Computed values

## amorphous SiO2 surface bearing 4.1 OH groups per nm², reaction MoF6 → MoF5* + F* at a full inhibitor layer of butylphosphonic acid (bound by BuPO3H2 + OH* → PC4H10O3* + H2O; 3.4 per nm²), less one molecule per cell,, A = 1.45 nm² per cell
optB88-vdW//r2SCAN+rVV10 results
remark: not checked against measurements; one patch of a glass that a learned potential made; the slab has a lower form
reaction energy (from the separated reactants to the adsorbed products): -0.27 eV